Calculated properties

formula, space group, functional, result
SbSeTh, P4/nmm, DFT (r2SCAN), average volume per atom 27 Å³ per atom
Au2Sc3F15, P-1, r²SCAN+rVV10, density 3.84 g/cm^3; energy relative to competing phases 48 meV atom⁻¹; E_coh 4.66 eV atom⁻¹